Simulation summary

* Si-I, Se-Pt pair (Se_Si–Pt_Si), charge +1, spin 1/2, about C1 symmetry, nucleus: Pt with 3 Si at 2.32 to 2.34 Å and 1 Se at 2.52 Å, part of the defect and with the most spin: r2SCAN on HSE06 geometries (remark: transition-metal guests' couplings missed their lab check; sensitive to the k-mesh; rough, as it's sensitive to the k-mesh; the orbital term is left out, and may be large; in a test radical the isotropic part was over 25% off the all-electron value) axial ¹⁹⁵Pt hyperfine coupling b (A∥ = a + 2b) 276 MHz